Calculated properties

Formula  System  Functional  Remark  net Al gain per ALD cycle at a substrate temperature of 300 °C [atoms/nm²]  net Cu gain per ALD cycle at a substrate temperature of 300 °C [atoms/nm²]  net Al gain per ALD cycle at a substrate temperature of 400 °C [atoms/nm²]  net Cu gain per ALD cycle at a substrate temperature of 400 °C [atoms/nm²]
thermal ALD of CuAl2 on Al/Cu-terminated θ-CuAl2(101) from Cu(P(CH3)3)Cp, then Al(CH3)3, then H2  doses: 10 Pa for 2 s then 100 Pa for 10 s then 100 Pa for 10 s, with 5 s purges  a mean-field microkinetic model on r2SCAN+rVV10//rev-vdW-DF2 (worse than guessing on published processes)  this model missed its lab check; the precursor already loosens a ligand as it lands; the model has no sink for the precursor's carbon, so any that stays limits growth; saturation is unsure, as dense layers rebuild the surface; unlimited, CVD-like growth from an endless supply of gas, off the film's composition, with solid C favoured; the amount may depend on the film's assumed reach; the co-reactant alone keeps depositing its own metal  640  39  14000  37